clean TiN(100), W atom (in Cl4W; bonded to 4 Cl, and to N of the surface) of the adsorbed product of the step WCl5 → WCl4* + Cl*, coverage 0.86 per nm²; r²SCAN+rVV10 (remark: may be in another magnetic state; the product may have lower forms); shortest bond length W-Cl 2.39 Å; longest bond length W-Cl 2.42 Å; bond length W-N (to the surface) 1.98 Å; height above the adsorbate-free surface's top heavy atom 2.0 Å